Simulation summary

Within r2SCAN+U, Ca2CuO2Cl2 (I4/mmm, no. 139) is found to have a net magnetic moment of 0.00 μB/atom.
Within r²SCAN, La2MgMnSe5 (Cmc21, no. 36) is found to have a net magnetic moment of 0.00 μB/atom.